DFT results

formula  theory  density of states within about 0.4 eV of the Fermi level [states/eV per atom]
beta-ThNi2P2  DFT (LDA)  0.427